When CdIn4Sb4S (R3m, rhombohedral) is calculated with HISS, the mean electron effective mass is 0.06 m_e.
We ran r2SCAN on ordered AlSb0.6As0.4 (Cm, monoclinic) (remark: doubtful) and found that its mean electron effective mass is 0.38 m_e.
When YTeF (P63mc, hexagonal) is calculated with r2SCAN, the mean electron effective mass is 1.17 m_e.
When Rb2CuAuO4 (Amm2) is calculated with PBEsol, the mean electron effective mass is 1.56 m_e.